Simulation summary

Task: estimate the r²SCAN ΔSCF on r²SCAN+rVV10 geometries result for a surface Mg atom (bonded to 5 O, and to O of the adsorbate; 0.1 Å above the adsorbate-free surface's top heavy atom; one of 2 alike) beside intact adsorbed MoO2Cl2 on clean (100) surface of MgO (adsorbate coverage of 0.71 per nm²) (remark: its lab check passed, but had no case like this; its calibration, in a metal, may not carry over; a bond of the surface opens).
Answer: Mg 2p3/2 binding energy (referenced to the vacuum level of the adsorbate-free surface, calibrated to one measured line) 53.84 eV